DFT results

a dielectric-dependent hybrid with spin–orbit coupling predicts that the interface of Na0.5K0.5TaO3 with KTaO3, pseudomorphic on KTaO3(001) has a band offset VBM(K0.5Na0.5TaO3) − VBM(KTaO3) of 0.028 eV, a calculated Eg(K0.5Na0.5TaO3) of 3.856 eV and a calculated Eg(KTaO3) of 3.775 eV.

a dielectric-dependent hybrid with spin–orbit coupling predicts that the interface of KNbO3 with La0.5Bi0.5Al0.25In0.75O3, pseudomorphic on La0.5Bi0.5Al0.25In0.75O3(001) has a band offset VBM(KNbO3) − VBM(La0.5Bi0.5Al0.25In0.75O3) of -0.541 eV, a calculated Eg(KNbO3) of 2.828 eV and a calculated Eg(La0.5Bi0.5Al0.25In0.75O3) of 3.873 eV.